When the reaction C2H3O2* + H2 → AcOH + H* at a full inhibitor layer of acetic acid (bound by AcOH + OH* → C2H3O2* + H2O; 5.7 per nm²) on native oxide of Co metal (wurtzite CoO(0001) model, 5.7 bridging OH groups per nm²) (1.40 nm² cell, gas at 10 Pa) is calculated with transition-state theory on HSE06-D3(BJ)//r2SCAN+rVV10 (remark: r2SCAN+rVV10 missed its lab check on layers' densities and losses), the Arrhenius activation energy of the gaseous product's desorption step, 250 °C is 1.39 eV and the 250 °C desorption rate constant of the gaseous product, as log10(k/s⁻¹) is 4.0. We ran harmonic transition-state theory on rev-vdW-DF2 on the dissociation of adsorbed CH3CHC(CH)CHCHCH into adsorbed CHCHCHCCH and CH3CH on the Si-terminated CoSi2(111) surface (remark: this method missed its lab check on barriers) and found that its base-10 logarithm of the forward reaction rate constant in s⁻¹ at 200 °C is 3.5, its base-10 logarithm of the forward reaction rate constant in s⁻¹ at 300 °C is 5.2, its base-10 logarithm of the forward reaction rate constant in s⁻¹ at 400 °C is 6.4 and its log10 k_b (s⁻¹ per site, unit coverages) at 300 °C is 4.8. We ran r2SCAN+rVV10 on Si-doped polar orthorhombic ZrO2 (Pca2₁) with Si on 6.25% of cation sites (clamped to the polar phase's (001) plane at +1% biaxial strain, in its own lowest orientation, one quasi-random Zr30Si2O64 cell) (remark: the best-oriented polar phase is strongly distorted) and found that its ECN of Si is 4.8, its mean Si bond length is 1.734 Å, its ECN of Zr is 6.3, its mean Zr bond length is 2.133 Å, its ECN of O is 3.0 and its mean O bond length is 2.085 Å. When the reaction C2H2* → 2 CH* on Al-terminated Al3Ti(110) is calculated with harmonic transition-state theory on r2SCAN+rVV10//rev-vdW-DF2 (remark: the same calculation in rev-vdW-DF2 missed its lab check on barriers), the base-10 logarithm of the forward reaction rate constant in s⁻¹ at 200 °C is 5.1, the base-10 logarithm of the forward reaction rate constant in s⁻¹ at 300 °C is 6.5, the base-10 logarithm of the forward reaction rate constant in s⁻¹ at 400 °C is 7.6, the log10 k_b (s⁻¹ per site, unit coverages) at 300 °C is 7.0 and the common logarithm of the reaction probability per molecule striking the surface from the gas at 300 °C is 0.0.